First-principles data

Within DFT (LDA), BaAs (P-6m2) is found to have a lowest ω_opt(Γ) (< 0 if imaginary) of 83.62 cm-1. Within DFT (r2SCAN), CaMo2O4 (I41/amd) (+2.4% axial strain in the [100] direction) is found to have a total magnetic moment per atom of 0.00 μ_B/atom. vanadium monoboride (VB) (I41/amd) was studied in hybrid DFT (HSE06), where its calculated energy band gap equals 0.00 eV. Experiment gives VB (Cmcm) a band gap of 0 eV (metallic, no gap). Li3AgSi2O6 (P21) was studied in DFT (r2SCAN), where its atomic volume equals 11.0 Å^3/atom. Ta6C5 (C2/m) was studied in hybrid DFT (HSE06), where its atomic volume equals 11.9 Å^3/atom. Within rVV10, AgAuS2 (C2/m) (+2% axial strain in the [100] direction) is found to have a density of states within about 0.2 eV of the Fermi energy of 0.094 states/eV per atom, an elastic strain energy of 0.500 meV per atom and a stress along the uniaxial loading direction (positive for tension) of 0.392 GPa. Nb5Mo3 (P4/mmm) was studied in DFT (PBEsol), where its elastic stiffness coefficient c33 equals 367.9 GPa, its elastic stiffness coefficient c44 equals 56.52 GPa, its polycrystalline Poisson's ratio ν (Hill average) equals 0.345, its longitudinal sound velocity v_l (polycrystalline) equals 5.818 km s⁻¹, its transverse elastic wave velocity in the polycrystal equals 2.829 km s⁻¹ and its elastic-constant Debye temperature T_D equals 371.0 K. Within DFT (PBEsol), CsAuICl (Cm) is found to have an ε(0) of 4.1.